Sc6N5 in C2/m | DFT-PBEsol | wavenumber of the lowest-lying optical phonon at the Brillouin zone centre (negative if imaginary): 225.8 cm^-1
Bi₂InPd₆ in P6̄2m | MACE-MPA-0 (machine-learned potential) | wavenumber of the lowest-lying optical phonon at the Brillouin zone centre (negative if imaginary): 36.30 cm^-1
Co₃Rh in Pm3̄m | DFT-PBEsol | wavenumber of the lowest-lying optical phonon at the Brillouin zone centre (negative if imaginary): 143.2 cm^-1
MoZrN₂ in P31m | DFT-PBEsol | wavenumber of the lowest-lying optical phonon at the Brillouin zone centre (negative if imaginary): 187.7 cm^-1
ZrPtIn in F-43m | PET-OMat-S (machine-learned potential) | wavenumber of the lowest-lying optical phonon at the Brillouin zone centre (negative if imaginary): 129.5 cm^-1
Ga₂CoTi in Cmcm | MACE-MPA-0 (machine-learned potential) | wavenumber of the lowest-lying optical phonon at the Brillouin zone centre (negative if imaginary): 101.5 cm^-1
AuK₅I₄ in I4/mmm | DFT-PBEsol | wavenumber of the lowest-lying optical phonon at the Brillouin zone centre (negative if imaginary): 15.06 cm^-1
Rh₃Mn₂Ge in Cmmm | PET-OMat-S (machine-learned potential) | wavenumber of the lowest-lying optical phonon at the Brillouin zone centre (negative if imaginary): 88.39 cm^-1
Pt₅Ru₃ in P4/mmm | DFT-PBEsol | wavenumber of the lowest-lying optical phonon at the Brillouin zone centre (negative if imaginary): 49.41 cm^-1
Bi₃In₄Au₃ in P3m1 | DFT-PBEsol | wavenumber of the lowest-lying optical phonon at the Brillouin zone centre (negative if imaginary): 21.99 cm^-1
InRh₂P in Pmmn | PET-OMAD-S (machine-learned potential) | wavenumber of the lowest-lying optical phonon at the Brillouin zone centre (negative if imaginary): 84.69 cm^-1
Al₄AgNi₃ in R3m | SevenNet-0 (machine-learned potential) | wavenumber of the lowest-lying optical phonon at the Brillouin zone centre (negative if imaginary): 43.16 cm^-1